First-principles data

crystal  system  method  remark  shift of the electron barrier (positive if the effective work function rises) [eV]
interstitial C in a stack of monoclinic HfO2(010) between TiN(001) electrodes with 3.7 more O per nm²  in the electrode's outer plane at interface 1, 9.4×10¹³ per cm²  r2SCAN meta-GGA  one site in one model; another form of the defect shifts it differently; only its sign was checked against measurements  0.04